Computed values

Q: What does r2SCAN meta-GGA give for triclinic Ba9Nb2O(CN2)N8 [P-1]?
A: The calculated band gap is 2.11 eV.

Task: estimate the r2SCAN meta-GGA result for hexagonal SrPd3AgAu [P-6m2].
Answer: calculated band gap 0.00 eV

Task: estimate the r2SCAN+U result for MnAuO3 [P21/m].
Answer: calculated band gap 1.34 eV

Q: What does HSE06 hybrid DFT give for Sr4NiO6 [R-3c]?
A: The calculated band gap is 2.89 eV.

Q: What does HSE06 hybrid DFT give for monoclinic PdReCl6 [C2/m]?
A: The calculated band gap is 1.71 eV.

Task: estimate the HSE06 hybrid DFT result for trigonal CoTi3S6 [P-31c].
Answer: calculated band gap 0.00 eV
As measured, Co0.3333TiS2 (alloy) has a band gap of 0 eV (a metal, no gap).

Q: What does HSE06 hybrid DFT give for zinc blende MgSe [F-43m]?
A: The calculated band gap is 3.67 eV.
In the lab, MgSe (F-43m) shows a band gap of 4.05 eV (zinc blende, 300 K).

Q: What does HSE06 hybrid DFT give for rhombohedral Ba2SrSbO6 [R-3]?
A: The calculated band gap is 0.51 eV.

Q: What does HSE06 hybrid DFT give for monoclinic Tl2ReI4Cl2 [C2/m]?
A: The calculated band gap is 1.90 eV.

Task: estimate the HSE06 hybrid DFT result for orthorhombic CaGa4Se7 [Pmn2_1].
Answer: calculated band gap 2.86 eV

Q: What does HSE06 hybrid DFT give for tetragonal CuIn2AsSe2 [I-4m2]?
A: The calculated band gap is 0.52 eV.

Task: estimate the GW (G0W0 from r2SCAN) result for orthorhombic BaSi6ON8 [Imm2].
Answer: calculated band gap 6.43 eV

Q: What does HSE06 hybrid DFT give for hexagonal Sc5Sn3P [P6_3/mcm]?
A: The calculated band gap is 0.00 eV.

Q: What does HSE06 hybrid DFT give for Rb8H3Cl4F [R-3m]?
A: The calculated band gap is 4.79 eV.

Q: What does r2SCAN meta-GGA give for tetragonal Mg3VIr4 [P4/mmm]?
A: The calculated band gap is 0.00 eV.

Task: estimate the HSE06 hybrid DFT result for trigonal NpCm2O6 [P-3m1].
Answer: calculated band gap 1.98 eV